Computed values

| crystal | case | method | remark | ²⁵Mg isotropic hyperfine coupling constant [MHz] | anisotropic ²⁵Mg hyperfine coupling constant b (A∥ = a + 2b) [MHz] |
|---|---|---|---|---|---|
| rock-salt MgO | oxygen interstitial, charge -1, spin 1/2, about D3d symmetry, nucleus: Mg with 6 O at 2.11 to 2.17 Å, 2.63 Å from the atom with the most spin, mean of 2 alike | DD-PBE0 on HSE06 geometries | this charge is never the stable one; the isotropic part lacks core polarization | 0.91 | -0.21 |